A surface Ti atom (bonded to 5 N, and to C of the adsorbate; level with the adsorbate-free surface's top heavy atom; one of 2 alike) beside reacted NiCp2 (split into C5H5Ni (on N) and C5H5 (on Ti)) on pristine TiN (100) facet (coverage 0.86 per nm²) was studied in r2SCAN+rVV10 (remark: other products may be lower), where its shortest bond length Ti-N equals 2.09 Å, its longest bond length Ti-N equals 2.13 Å and its bond length Ti-C (to the adsorbate) equals 2.59 Å.